First-principles data

| Compound | Space group | Case | Functional | Remark | Result |
|---|---|---|---|---|---|
| o-hafnia | Pca2₁ | lutetium at the hafnium position (LuHf), charge 0, spin 1/2, about C1 symmetry, nucleus: Hf with 7 O at 2.03 to 2.21 Å, 2.18 Å from the atom with the most spin | r²SCAN on HSE06 geometries | a lower, rearranged state exists; the defect's images may have set the spin's place; the electron may be partly the host's own | atomic spin population (Voronoi partitioning) -0.016 electrons |
| tetragonal silica (SiO₂) | P4₂/mnm | rutile-type structure, uniaxial tension along [110], other stresses relaxed | r2SCAN | not checked against measurements; approximate; only a few wavevectors were tested | true stress at the onset of the first instability (soft phonon mode) 22.4 GPa; engineering strain at which the crystal first becomes unstable in tension 4.9 % |